MACE-MPA-0 (machine-learned potential) run on Al4CN2O (space group I-42m), neutral N vacancy, 40-atom cell, from the pure elements finished: E_f = 4.45 eV
PBEsol run on Hf6NO (space group R-3), neutral Hf vacancy, 32-atom cell, from the pure elements finished: E_f = 3.56 eV
HSE06 run on Au3AgZn4 (space group R-3m), neutral V_{Zn} (14-fold site), relative to the pure elements, supercell of 32 atoms (remark: doubtful: it includes the strain energy of another functional's geometry) finished: E_f = 0.73 eV
r2SCAN+D3(BJ) run on PdF5 (space group C2/c), neutral V_{F} (site 3 of 3), 36-atom cell, Pd-rich growth conditions finished: E_f = -0.15 eV
BEEF-vdW run on NbWMo2 (space group P4/mmm), neutral H interstitial, 32-atom cell, from the pure elements (remark: doubtful: it includes the strain energy of another functional's geometry) finished: E_f = 0.59 eV
LDA run on gamma-lead tetragermanate, neutral V_{O} (site 5 of 5), relative to the pure elements, supercell of 28 atoms (remark: doubtful: it includes the strain energy of another functional's geometry) finished: E_f = 3.58 eV
HSE06 run on Hf2SnS5Se, neutral V_{Hf} (next to 6 S) in a sheet, relative to the pure elements, supercell of 27 atoms finished: E_f = 7.44 eV
MACE-MPA-0 (machine-learned potential) run on CdZn3S3Se (space group P3m1), neutral V_{Se}, relative to the pure elements, supercell of 32 atoms finished: E_f = 1.51 eV
MACE-MPA-0 (machine-learned potential) run on In2AlP2As (space group Cm), neutral V_{P} (site 3 of 4), relative to the pure elements, supercell of 36 atoms finished: E_f = 2.17 eV
TM run on Mg2CdTeO6 (space group R3), neutral Te vacancy, 40-atom cell, from the pure elements (remark: doubtful: it includes the strain energy of another functional's geometry) finished: E_f = 12.23 eV
PET-MAD-S 1.6 (machine-learned potential) run on Ti4NiAl7 (space group Immm), neutral B_{i}, relative to the pure elements, supercell of 36 atoms finished: E_f = 0.51 eV
PBEsol run on Ca3Au2Zn2Sb4 (space group P-3m1), neutral Sb-on-Zn antisite, 44-atom cell, from the pure elements finished: E_f = 1.24 eV